DFT results

Crystal  System  Theory  Remark  Result
amorphous InGaZnO4 cooled from the melt at 270 K/ps  Ga atom (neighbours O at 1.82, 1.84, 1.87 and 1.94 Å; nearest metal Zn at 3.15 Å), defect-free, quenched sample 7  DFT-r2SCAN  not checked against measurements; a learned potential made the glass  ΔE_B(Ga 1s, initial state) with respect to the pristine-film Ga average 0.02 eV
amorphous Ga2O3  Ga atom (bonded to 4 O; 3.80 Å from the defect) at an O vacancy (charge 0; the missing O was bonded to 2 Ga; nearest metals Ga at 1.3 Å, Ga at 1.6 Å, Ga at 3.0 Å, Ga at 3.5 Å and Ga at 3.7 Å)  DFT-r2SCAN  not checked against measurements; a learned potential made the glass; includes a lasting rearrangement of the glass; with the core hole its sign may differ  ΔE_B(Ga 1s, initial state) with respect to the pristine-film Ga average 0.28 eV; initial-state Ga 1s core-level shift (CLS) from the same atom's binding energy in the pristine structure 0.17 eV
amorphous In-Ga-O with In:Ga = 1:1  Ga atom (bonded to 4 O; to 5 O without the defect; 2.34 Å from the defect) at interstitial H (charge +1; as a hydroxyl; nearest metals Ga at 2.3 Å, Ga at 2.3 Å, Ga at 2.5 Å, Ga at 2.9 Å and In at 3.2 Å)  DFT-r2SCAN  not checked against measurements; a learned potential made the glass; without the cell's charged background, about 0.2 eV higher per unit of positive charge; with the core hole its sign may differ  ΔE_B(Ga 1s, initial state) with respect to the pristine-film Ga average 0.19 eV; initial-state Ga 1s core-level shift (CLS) from the same atom's binding energy in the pristine structure 0.45 eV
amorphous InGaZnO_x (In/Ga/Zn molar ratio 1/3/2)  Ga atom (bonded to 4 O; 3.21 Å from the defect) at an O vacancy holding two H (charge +2; as one H on metal and a hydroxyl; the missing O was bonded to 2 Ga and 1 Zn; nearest metals Ga at 1.7 Å, Zn at 1.9 Å, Ga at 2.5 Å, Ga at 3.1 Å and In at 3.5 Å)  DFT-r2SCAN  not checked against measurements; a learned potential made the glass; without the cell's charged background, about 0.2 eV higher per unit of positive charge; with the core hole its sign may differ  ΔE_B(Ga 1s, initial state) with respect to the pristine-film Ga average -0.03 eV; initial-state Ga 1s core-level shift (CLS) from the same atom's binding energy in the pristine structure 0.09 eV